{"formula": "Sr4Ag4TeS3Br4", "sg": "I4mm", "xc": "PET-OMAD-S (machine-learned potential)", "highest Gamma-point phonon wavenumber of the calculated cell [cm^-1]": 215.9}
{"formula": "RuNiCu", "sg": "P3m1", "case": "Ir replacing Ru (IrRu), sublattice concentration 1/9", "xc": "r²SCAN-L", "density of states within about 0.4 eV of the Fermi energy [states/eV per atom]": 1.198}
{"formula": "Hf2PdP2", "sg": "P63/mmc", "xc": "rev-vdW-DF2", "density of states within about 0.2 eV of the Fermi energy [states/eV per atom]": 0.169}
{"formula": "Ni2Sn3(0001) slab", "sg": "P63/mmc", "case": "12.4 Å thick layer", "xc": "DFT (PBEsol)", "work function Φ [eV]": 3.98}
{"formula": "Ba2Mg6Ge3", "sg": "P31m", "xc": "r2SCAN meta-GGA", "unit-cell parameter a [angstrom]": 8.501, "unit-cell parameter c [angstrom]": 4.627}
{"formula": "Y2Pt8P", "sg": "Cm", "xc": "r2SCAN meta-GGA", "density of states within about 0.4 eV of the Fermi energy [states/eV per atom]": 0.421}
{"formula": "ordered PtS1.25Te0.75", "sg": "Pm", "xc": "r²SCAN+D3(BJ)", "mean interlayer spacing ⟨d⟩ [angstrom]": 10.39}
{"formula": "TiNiAl2(11-20) slab", "sg": "P3m1", "case": "8.4 Å thick layer", "xc": "HSE06 hybrid DFT", "work function Φ [eV]": 3.52}
{"formula": "double perovskite Ca2ScOsO6(010) slab", "case": "5.6 Å thick layer", "xc": "r2SCAN meta-GGA", "remark": "not the ground state", "γ_surf [J m-2]": 1.54}
{"formula": "ordered GaSb0.25As0.75", "sg": "Amm2", "xc": "r2SCAN meta-GGA", "V/N [Å3/atom]": 25.6}
{"formula": "TlNiGaF6", "sg": "P312", "xc": "PET-OMat-S (machine-learned potential)", "elastic stiffness constant C44 [GPa]": 12.17, "ν_VRH": 0.328, "vL (polycrystal) [km/s]": 3.482, "polycrystalline shear wave velocity [km/s]": 1.760, "Debye temperature ΘD from the average sound velocity [K]": 229.8}
{"formula": "Zr3Fe2Si3", "sg": "Cmcm", "case": "Sn replacing Si (SnSi) (next to 2 Fe and 7 Zr), sublattice concentration 1/18", "xc": "vdW-DF2", "density of states within about 0.4 eV of the Fermi energy [states/eV per atom]": 0.841}
{"formula": "ScRu6P4", "sg": "P-6m2", "case": "neutral P vacancy (VP) (6-fold site), 33 atoms per supercell", "xc": "HSE06 hybrid DFT", "density of states within about 0.4 eV of the Fermi energy [states/eV per atom]": 0.349}
{"formula": "trichromium silicide", "sg": "Pm-3n", "case": "Ir replacing Cr (IrCr), sublattice concentration 1/24", "xc": "r²SCAN+rVV10", "density of states within about 0.4 eV of the Fermi energy [states/eV per atom]": 0.694}
{"formula": "Ga6NP2As3", "sg": "C2", "case": "neutral As vacancy (site 3 of 3), 36-atom cell, from the pure elements", "xc": "PET-OMAD-S (machine-learned potential)", "E_form [eV]": 2.59}
{"formula": "FePt4Zn(110) slab", "sg": "P4/mmm", "case": "7.7 Å thick layer", "xc": "HSE03", "net magnetic moment μ [Bohr magnetons per atom]": 0.71}
{"formula": "Rb2N3I", "sg": "P4/mbm", "case": "Se replacing N (SeN) (5-fold site), sublattice concentration 1/12", "xc": "r²SCAN+D3(BJ)-ATM", "calculated width of the largest electronic gap close to EF [eV]": 2.609, "calculated E_LUMO − E_HOMO [eV]": 0.404}
{"formula": "TiTa2Ru6Al3", "sg": "P-3m1", "case": "W replacing Ta (WTa), 12.5% W substitution", "xc": "vdW-DF3-opt2", "density of states within about 0.4 eV of the Fermi energy [states/eV per atom]": 0.435}
{"formula": "Nb6WPd(100) slab", "sg": "I4/mmm", "case": "4.6 Å thick layer", "xc": "HSE06 hybrid DFT", "calculated bandgap energy [eV]": 0.00}
{"formula": "Sc3InAl2N6", "sg": "P-3m1", "case": "neutral Al-on-Sc antisite (site 2 of 2), 48-atom cell, from the pure elements", "xc": "PET-OMat-S (machine-learned potential)", "E_form [eV]": 1.93}
{"formula": "TlAlMo2O8", "sg": "P-3m1", "xc": "DFT-LDA", "remark": "doubtful: it includes the strain energy of another functional's geometry", "enthalpy of formation [eV per atom]": -2.36}
{"formula": "Ta3WMo8", "sg": "P1", "case": "neutral Mo vacancy (VMo) (site 7 of 8), 24-atom supercell, elemental reference states", "xc": "r2SCAN meta-GGA", "E_form [eV]": 4.01}
{"formula": "TaCo2Al", "sg": "Fm-3m", "case": "Sb replacing Ta (SbTa), sublattice concentration 1/8", "xc": "r2SCAN meta-GGA", "density of states within about 0.4 eV of the Fermi energy [states/eV per atom]": 0.213, "spin polarization near EF [%]": 98.17, "cell spin magnetic moment [Bohr magnetons]": 16, "largest single-site spin moment (m_max) [Bohr magnetons]": 1.239}
{"formula": "strontium zincate", "sg": "Pna21", "xc": "MACE-MPA-0 (machine-learned potential)", "shear modulus (VRH average) [GPa]": 18.09, "polycrystalline Young's modulus (Hill) [GPa]": 50.31, "ν_VRH": 0.390, "vL (polycrystal) [km/s]": 4.632, "polycrystalline shear wave velocity [km/s]": 1.965, "Debye temperature ΘD from the average sound velocity [K]": 260.4}